We ran PBEsol ΔSCF on r2SCAN+rVV10 geometries on an O atom (in C6H20Hf2N3O3; bonded to 2 Hf) of the adsorbed product of the step Hf-O-H* + Hf(NMe2)4 → Hf-O-Hf(NMe2)3* + HNMe2 (earlier: HfCl4 binds at O-H and loses Cl as HCl, then H2O replaces the grafted group's Cl with OH, releasing HCl (three times)) on hydroxylated α-cristobalite SiO2(101) (single silanols, 4.9 OH/nm²) (coverage = 0.61/nm2) (remark: its lab check passed, but had no case like this; the product may have lower forms) and found that its O 1s core-electron binding energy (CEBE) from the adsorbate-free substrate's vacuum level on a scale anchored to one measured line is 535.64 eV and its O 1s chemical shift referenced to the substrate's own O 1s line is -2.30 eV.

When a surface O atom (bonded to H and 2 Al; donating an H bond to O; 2.5 Å below the adsorbate-free surface's top heavy atom) beside intact adsorbed WOCl4 on amorphous Al2O3 with 7.2 OH per nm² (coverage 0.90 per nm²) is calculated with HSE06 ΔSCF on r2SCAN+rVV10 geometries (remark: its lab check passed, but had no case like this; one small patch, and a learned potential made the glass; the surface is metastable, as it has a lower form; a bond of the surface opens), the O 1s core-electron binding energy (CEBE) from the adsorbate-free substrate's vacuum level on a scale anchored to one measured line is 537.76 eV and the O 1s chemical shift referenced to the substrate's own O 1s line is 1.77 eV.

We ran PBEsol ΔSCF on r2SCAN+rVV10 geometries on an O atom (bonded to C, and to 2 Ru of the surface) of intact adsorbed butanal on clean (0001) surface of ruthenium (coverage = 0.99/nm2) (remark: its lab check passed, but had no case like this) and found that its EB(O 1s) (EF = 0, calibrated to one experimental line) is 531.09 eV.

We ran r2SCAN ΔSCF on r2SCAN+rVV10 geometries on an O atom (bonded to Ru; one of 2 alike) of intact adsorbed RuO4 on chlorine-passivated Si(100)-2×1 surface with a single Cl on every dimer atom (coverage = 0.85/nm2) (remark: its lab check passed, but had no case like this; at best metastable, as a reacted form is lower; a bond of the surface opens; less sure, as electrons probably drifted into a level that the hole pulls down) and found that its O 1s core-electron binding energy (CEBE) from the adsorbate-free substrate's vacuum level on a scale anchored to one measured line is 536.56 eV.